Calculations on V_O^{0} in YAM (YAM) (site 4e at 0.43 0.24 0.62, O-rich) with r2SCAN meta-GGA yield an E_f (unrelaxed) of 6.79 eV and a Δμ_tot of 0.0 μ_B.
With r2SCAN meta-GGA, we obtain for V_Nb^{0} in TiNbN2 (#123) (Nb-rich) an E_f (unrelaxed) of 1.67 eV and a Δμ_tot of 0.0 μ_B.
Calculations on a neutral Al vacancy in CaAl4 (I4/mmm) (site 4e at 0 0 0.39, Al-rich) with r2SCAN meta-GGA yield an E_f (unrelaxed) of 0.92 eV.
Calculations on a neutral Cu vacancy in LaScCu2 (P4/mmm) (Cu-rich) with r2SCAN meta-GGA yield an E_f (unrelaxed) of 1.05 eV and a Δμ_tot of 0.0 μ_B.
Calculations on V_Ag^{0} in Ag2InBSe4 (#82) (site 2c at 0 0.5 0.25, Ag-rich) with r2SCAN meta-GGA yield an E_f (unrelaxed) of 0.72 eV.
With r2SCAN+rVV10, we obtain for V_S^{0} in Ge(SO4)2 (germanium(IV) sulfate) (#15) (S-rich) an E_f (unrelaxed) of 12.87 eV and a Δμ_tot of 2 μ_B.
Calculations on a neutral H vacancy in C14H28Co3N6O20P4 (P-1) (site 2i at 0.25 0.17 0.82, H-rich) with r2SCAN+rVV10 yield an E_f (unrelaxed) of 1.88 eV.
Calculations on V_Hf^{0} in Hf2Al3 (#43) (Hf-rich) with r2SCAN meta-GGA yield an E_f (unrelaxed) of 3.72 eV.